## orthorhombic Be4Fe3RuSi4 in Imm2
DFT (r2SCAN) results
remark: doubtful: the gap is so narrow that the bands may be inverted
mean electron mass: 1.28 electron masses

## monoclinic I6K2RbTl3 in C2/m
DFT (r2SCAN) results
mean electron mass: 0.43 electron masses

## rhombohedral B3BaLiN6Sr3 in R-3m
AK13 results
remark: doubtful
mean electron mass: 1.05 electron masses

## tetragonal AgBiBr4Cs2I2 in I4/mmm
DFT (r2SCAN) results
mean electron mass: 0.27 electron masses

## monoclinic MoReS4 in Pm, atomically thin sheet, 2 layers
r2SCAN+D3(BJ) results
remark: doubtful
mean electron mass: 1.12 electron masses

## monoclinic PtS2Se2Sn in C2/m
r2SCAN+D3(BJ) results
mean electron mass: 0.77 electron masses

## rhombohedral CaClNSr in R3m
hybrid DFT (HSE06) results
mean electron mass: 0.56 electron masses

## monoclinic ordered HfS1.5Se0.5 in Pm
GLLB-SC results
mean electron mass: 0.60 electron masses

## monoclinic ordered In0.25Al0.75P0.75Sb0.25 in Pm
DFT (PBEsol) results
mean electron mass: 0.31 electron masses

## monoclinic Bi2GeSe4 in Cm
r2SCAN+rVV10 results
mean electron mass: 0.60 electron masses

## monoclinic tin sesquioxide in C2/m, atomically thin sheet, 2 layers
DFT (LDA) results
mean electron mass: 0.50 electron masses

## CsLiTeBr6 in P312
DFT (PBEsol) results
remark: doubtful
mean electron mass: 1.66 electron masses

## monoclinic Hf2S10SnZr2 in C2/m
HISS results
mean electron mass: 0.63 electron masses

## In2PSb in I-42d
r2SCAN+D3(BJ) results
mean electron mass: 0.04 electron masses

## orthorhombic As5B4Ga in Imm2
r2SCAN-L results
remark: doubtful
mean electron mass: 0.31 electron masses

## rhombohedral BeP2Rb4 in R-3m
DFT (PBEsol) results
mean electron mass: 0.29 electron masses

## orthorhombic Ca2O4Pt in Pbam
DFT (r2SCAN) results
mean electron mass: 1.05 electron masses

## orthorhombic ordered In0.5Al0.5Se in Pnma
r2SCAN+rVV10 results
mean electron mass: 0.29 electron masses

## monoclinic Al2Se5 in C2/m, atomically thin sheet, 4 layers
DFT (LDA) results
mean electron mass: 0.22 electron masses

## trigonal copper iodide in P-3m1, atomically thin sheet, 2 layers
HSE06+D3 results
mean electron mass: 0.29 electron masses

## hexagonal Ba3BiNa3Sb2 in P-62m
DFT (PBEsol) results
mean electron mass: 0.16 electron masses

## triclinic BrCl5HgInTl in P1
DFT (LDA) results
remark: doubtful: it relaxed to a cell whose proportions differ from the given one's by over 8%
mean electron mass: 1.10 electron masses

## CsMgKTe2 in C2/m
EV93 results
mean electron mass: 0.31 electron masses

## orthorhombic strontium orthostannate in Cmce
DFT (LDA) results
mean electron mass: 0.40 electron masses

## AlCl3 in R-3, sheet, 2 layers
rVV10 results
mean electron mass: 0.76 electron masses

## rhombohedral O6SbSr2Y in R-3
HLE16 results
mean electron mass: 0.64 electron masses

## Sn3Cd2S5 in C2/m
DFT (r2SCAN) results
remark: doubtful: the gap is so narrow that the bands may be inverted
mean electron mass: 0.26 electron masses

## triclinic AsB5BiP2Sb in P1
hybrid DFT (HSE06) results
mean electron mass: 0.27 electron masses

## monoclinic AlGa2In3P6 in Cm
HLE16 results
mean electron mass: 0.14 electron masses

## Rb2NaZrOF5 in I4mm
GAM results
remark: doubtful
mean electron mass: 6.69 electron masses

## rhombohedral F3InO3Tl2W in R3
rSCAN results
mean electron mass: 1.91 electron masses

## orthorhombic Br3LiSn in Cmc21
rev-vdW-DF2 results
mean electron mass: 0.84 electron masses